DFT results

| formula | space group | case | theory | remark | result |
|---|---|---|---|---|---|
| ordered Ta0.5Nb1.5O5 | Pm, no. 6 | - | DFT-PBEsol | doubtful | hole effective mass mh* harmonically averaged over directions 5.046 m₀ |
| HfSiC2 | P3m1, no. 156 | - | DFT (LDA) | - | hole effective mass mh* harmonically averaged over directions 0.783 m₀; Hill shear modulus 63.93 GPa; modulus of elasticity (Hill average) 171.5 GPa; second-order elastic constant C11 299.1 GPa; second-order elastic constant C12 106.8 GPa |
| ordered Sn0.5Ge0.5S0.5Se0.5 | Pm, no. 6 | sheet, 4 layers | optB86b-vdW | - | hole effective mass mh* harmonically averaged over directions 0.461 m₀ |
| ordered GaTe0.5Se0.5 | R3m, no. 160 | sheet, 2 layers | DFT (LDA) | - | hole effective mass mh* harmonically averaged over directions 1.270 m₀ |
| Al5In2GaAs8 | I-4m2 | - | r2SCAN+D3(BJ)-ATM | - | hole effective mass mh* harmonically averaged over directions 0.225 m₀; excess enthalpy over a mechanical mixture of P-43m InGa3As4 and P-43m Al3InAs4 1.076 meV per atom |
| KAgCu6O4 | R-3m, no. 166 | - | DFT-PBEsol | doubtful | hole effective mass mh* harmonically averaged over directions 0.768 m₀ |
| ordered SnS1.5Se0.5 | Cm, no. 8 | sheet, 2 layers | PBE+D3(BJ) | - | hole effective mass mh* harmonically averaged over directions 0.452 m₀ |
| ordered Al0.25Ga0.75N | Cm, no. 8 | - | DFT-PBEsol | - | hole effective mass mh* harmonically averaged over directions 0.530 m₀ |
| Sc3AlIn2N6 | Cm, no. 8 | - | optB86b-vdW | doubtful | hole effective mass mh* harmonically averaged over directions 0.641 m₀ |
| Cd4S2SeTe | Pm | - | mBJ | - | hole effective mass mh* harmonically averaged over directions 0.459 m₀ |
| SiGe3O8 | P2 | - | DFT-r2SCAN | doubtful | hole effective mass mh* harmonically averaged over directions 1.051 m₀ |
| SbAsO4 | - | sheet | DFT-r2SCAN | doubtful | hole effective mass mh* harmonically averaged over directions 0.870 m₀ |
| Sb2Se3 | Pnma, no. 62 | sheet, 1 layer | PBE+D3(BJ) | doubtful | hole effective mass mh* harmonically averaged over directions 0.540 m₀ |
| Ge2N2O | Cmc21, no. 36 | - | DFT-r2SCAN | - | hole effective mass mh* harmonically averaged over directions 1.395 m₀ |
| FeTeS | Pmn21, no. 31 | - | DFT-PBEsol | - | hole effective mass mh* harmonically averaged over directions 0.638 m₀; Hill shear modulus 96.72 GPa; modulus of elasticity (Hill average) 233.5 GPa; νH 0.207; longitudinal sound speed in the polycrystalline material 6.037 km/s |
| ordered Mg0.5Zn0.5O | R-3m, no. 166 | - | DFT-PBE | - | hole effective mass mh* harmonically averaged over directions 1.156 m₀ |
| AlGa2PAs2 | P1, no. 1 | - | PBE+D3 | - | hole effective mass mh* harmonically averaged over directions 0.187 m₀ |
| Sc3InO6 | R3, no. 146 | - | DFT-PBE | doubtful | hole effective mass mh* harmonically averaged over directions 2.237 m₀ |
| Sb2Se2Te | R-3m, no. 166 | - | r2SCAN+D3(BJ) | - | hole effective mass mh* harmonically averaged over directions 0.245 m₀ |
| ScInO3 | R3c, no. 161 | - | DFT-PBE | - | hole effective mass mh* harmonically averaged over directions 1.805 m₀; Hill shear modulus 67.74 GPa; modulus of elasticity (Hill average) 178.2 GPa; max. Γ phonon freq. (computed cell) 606.1 1/cm; excess enthalpy over a mechanical mixture of R-3c In2O3 and R-3c Sc2O3 20.47 meV per atom; νH 0.316 |
| GaTe | R3m, no. 160 | sheet, 1 layer | DFT (LDA) | - | hole effective mass mh* harmonically averaged over directions 2.271 m₀ |
| YScInN3 | Imm2, no. 44 | - | rVV10 | doubtful | hole effective mass mh* harmonically averaged over directions 0.637 m₀ |
| ordered Ga0.375Al0.625Sb0.375As0.625 | Cm, no. 8 | - | TPSS | - | hole effective mass mh* harmonically averaged over directions 0.149 m₀ |
| ordered MgSn0.5Si0.5N2 | Pc, no. 7 | - | DFT (LDA) | doubtful | hole effective mass mh* harmonically averaged over directions 1.115 m₀ |
| ordered In0.8Al0.2P0.4As0.6 | I-4m2, no. 119 | - | r2SCAN+D3(BJ) | - | hole effective mass mh* harmonically averaged over directions 0.148 m₀ |
| Mn2ZrSnO6 | R3, no. 146 | - | DFT-PBEsol | not the ground state; doubtful | hole effective mass mh* harmonically averaged over directions 5.518 m₀ |
| MgCdZnTe3 | Imm2, no. 44 | - | DFT-PBE | - | hole effective mass mh* harmonically averaged over directions 0.261 m₀ |
| 3R-MoS2 | R3m | sheet, 2 layers | DFT (LDA) | - | hole effective mass mh* harmonically averaged over directions 0.975 m₀ |
| NaLiTa2O6 | R3 | - | DFT-PBEsol | - | hole effective mass mh* harmonically averaged over directions 2.626 m₀ |
| ordered Cs1.5Rb0.5O | R-3m, no. 166 | - | DFT-PBEsol | - | hole effective mass mh* harmonically averaged over directions 2.145 m₀ |
| ZrSn3S8 | P2/m, no. 10 | - | DFT (LDA) | - | hole effective mass mh* harmonically averaged over directions 0.415 m₀ |
| Sc3Al2InN6 | Cm, no. 8 | - | optB86b-vdW | - | hole effective mass mh* harmonically averaged over directions 0.604 m₀ |